Compound, Symmetry, Theory, Bulk modulus [GPa]
PdPtSi, #216, SevenNet-0 (machine-learned potential), 180